First-principles data

hybrid DFT (HSE06) predicts that Ni3AgCoCuSn2 [Pm, no. 6] (remark: doubtful: it includes the strain energy of another functional's geometry) has a ΔE_mix vs. Pm Ni3AgCu2Sn2 and Pm Ni3AgCo2Sn2 of 13.27 meV atom⁻¹.